DFT results

When a Si dangling bond (backed by two C and one N) with added SH near the interface of nitrided SiO2 on 4H-SiC(11-20) (0.7 Å into the 4H-SiC from interface 2) is calculated with HSE06 (remark: one site in one model), the net spin moment, q = 0 is 0.00 Bohr magnetons.

When a Ga vacancy near the SiO2/Al0.25Ga0.75N interface, polar faces (3.9 Å into the Al0.25Ga0.75N from interface 2, the N face, (000-1), of Al0.25Ga0.75N against SiO2, at a site bonded to 4 N) is calculated with HSE06 (remark: one site in one model), the net spin moment, q = -2 is 1 Bohr magnetons, the shortest N-N distance across the vacancy in charge state -2 is 3.52 Å and the largest local magnetic moment by Hirshfeld analysis, on N, charge state -2 is 0.76 Bohr magnetons.

When an As vacancy near the interface of pseudomorphic In0.5Al0.5As on In0.5Ga0.5As(001) (9.5 Å into the In0.5Ga0.5As from interface 2, at a site bonded to 2 Ga + 2 In) is calculated with HSE06 (remark: one site in one model), the net spin moment, q = -2 is 1 Bohr magnetons, the shortest Ga–In separation across the vacancy, charge state -2 is 2.74 Å and the largest local magnetic moment by Hirshfeld analysis, on Ga, charge state -2 is 0.16 Bohr magnetons.

We ran HSE06 on C on Si's site near the interface of SiO2 on Si(001) (model 3) (1.4 Å into the amorphous SiO2 from interface 2, at a site bonded to 4 O) (remark: one site in one model) and found that its net spin moment, q = -1 is 1 Bohr magnetons, its shortest bond length of the C atom, to O, charge state -1 is 1.332 Å, its partial charge of the carbon atom from intrinsic atomic orbitals, charge state -1 is 0.08 e and its largest local magnetic moment by Hirshfeld analysis, on C, charge state -1 is 0.52 Bohr magnetons.

When Sn substituting for In near the a-HfO2/a-In3GaZn2O8 interface (0.9 Å into the amorphous In3GaZn2O8 from interface 2, at a site bonded to 6 O) is calculated with HSE06 (remark: one site in one model), the net spin moment, q = +1 is 0.00 Bohr magnetons, the shortest bond length of the Sn atom, to O, charge state +1 is 2.030 Å and the partial charge of the tin atom from intrinsic atomic orbitals, charge state +1 is 1.71 e.

We ran HSE06 on an O vacancy with added F near the interface of Al2O3 on Ga-terminated GaAs(001) (0.1 Å into the amorphous Al2O3 from interface 1, the upper cation-terminated (001) face of GaAs against Al2O3) (remark: one site in one model) and found that its net spin moment, q = +1 is 0.00 Bohr magnetons, its shortest bond length of the F atom, to Al, charge state +1 is 1.743 Å and its partial charge of the fluorine atom from intrinsic atomic orbitals, charge state +1 is -0.51 e.

When an As vacancy near the interface of Al2O3 on cation-terminated In0.5Ga0.5As(001) (7.9 Å into the In0.5Ga0.5As from interface 1, the upper cation-terminated (001) face of In0.5Ga0.5As against Al2O3, at a site bonded to 2 Ga + 2 In) is calculated with HSE06 (remark: one site in one model), the net spin moment, q = +1 is 0.00 Bohr magnetons and the shortest In-In distance across the vacancy in charge state +1 is 3.07 Å.

We ran HSE06 on interstitial oxygen close to the interface of o-Hf0.5Zr0.5O2(100) with amorphous Al2O3 (4.4 Å into the amorphous Al2O3 from interface 1, bonded to 3 Al at charge 0, bonded to 3 Al at charge -2) (remark: one site in one model; a charge may be bound only by the small cell; its depth differs with its charge) and found that its net spin moment, q = -1 is 1 Bohr magnetons, its shortest bond length of the O atom, to Al, charge state -1 is 1.744 Å, its partial charge of the oxygen atom from intrinsic atomic orbitals, charge state -1 is -0.91 e and its largest local magnetic moment by Hirshfeld analysis, on O, charge state -1 is 0.54 Bohr magnetons.